Simulation summary

low-density a-InGaZnO<sub>4</sub> (ρ = 5.24 g/cm³), In atom (bonded to 4 O; to 5 O without the defect; 3.97 Å from the defect) at interstitial H (charge -1; as H on metal; nearest metals In at 1.7 Å, Ga at 2.7 Å, Zn at 3.0 Å, Zn at 3.3 Å and Ga at 3.5 Å) by LAK on r2SCAN geometries (remark: such values missed their lab check, which had only other elements; a learned potential made the glass; usually not the lowest form at this charge) => quadrupole coupling C_Q of ¹¹⁵In -157 MHz